We ran r²SCAN+rVV10 on the reaction N-H* + Ru(dmpd)2 → N-Ru(dmpd)* + Hdmpd (Ru(dmpd)2 = bis(2,4-dimethylpentadienyl)ruthenium) at a full inhibitor layer of acetylacetone (enol) (bound by Hacac + NH2* → C5H7O2* + NH3; 3.4 per nm²), less one molecule per cell, on amorphous Si3N4 surface with 4.3 NH2 nm⁻² and 4.3 NH nm⁻² (supercell area of 1.16 nm²) (remark: one patch of a glass that a learned potential made; the slab has a lower form) and found that its transition-state Bader charge of the reacting N atom is -1.73 e, its transition-state Bader charge of the reacting H atom is 0.22 e, its transition-state Bader charge of the reacting Ru atom is 0.83 e and its transition-state Bader charge of the reacting C atom is -0.18 e.
We ran r²SCAN+rVV10 on the reaction NH3(g) → NH2* + H* (dissociative adsorption; NH2 goes to the Ga rest atom and H to the Ga adatom) at an adatom and the nearest rest atom (bare Ga and bare Ga) on GaN (0001) surface, 2×2, Ga adatoms, otherwise adsorbate-free (surface supercell of 1.05 nm²) and found that its transition-state Bader charge of the reacting N atom is -1.23 e and its transition-state Bader charge of the reacting H atom is -0.10 e.
We ran r²SCAN+rVV10 on the reaction Ru(EtCp)(NC4H4) → Ru(EtCp)* + NC4H4* (Ru(EtCp)(NC4H4) = (ethylcyclopentadienyl)(pyrrolyl)ruthenium) at a full inhibitor layer of acetylacetone (enol) (bound by Hacac → C5H7O2* + ½ H2; 2.5 per nm²) on clean Ru(0001) (supercell area of 1.57 nm²) (remark: an unconfirmed saddle; the inhibitors move aside, over an unknown barrier) and found that its transition-state Bader charge of the reacting N atom is -1.25 e.
We ran r²SCAN+rVV10 on the reaction [C6H5N]H* + ZnEt2 → [C6H5N]ZnEt* + C2H6 (ZnEt2 = diethylzinc) at a full inhibitor layer of aniline (bound by aniline → C6H6N* + ½ H2; 2.6 per nm²) on clean Mo(110) (supercell area of 1.54 nm²) and found that its transition-state Bader charge of the reacting N atom is -1.31 e, its transition-state Bader charge of the reacting H atom is 0.33 e, its transition-state Bader charge of the reacting Zn atom is 0.93 e and its transition-state Bader charge of the reacting C atom is -0.35 e.